First-principles data

Crystal; Symmetry; Case; Functional; Result
yttrium nickel borocarbide; I4/mmm, #139; (100)-oriented surface, 7.0 Å film; DFT-PBEsol; density of electronic states g(E) within roughly 0.2 eV on either side of the Fermi level 0.488 states/eV per atom
Pt3Se4Te2; P3m1; sheet, 1 layer; PBE+D3(BJ); E_f -0.30 eV atom⁻¹